mBEEF run on Zn2ScSb (I4/mmm) finished: calculated bandgap energy = 0.0 eV
HISS run on Cu3Ir4Ga2 (P-3m1) finished: calculated bandgap energy = 0.0 eV
LAK run on Ti4N (Pm-3m), same cell size and shape as Zr4N finished: calculated bandgap energy = 0.0 eV
r2SCAN run on chalcopyrite BeSiP2 finished: calculated bandgap energy = 1.5 eV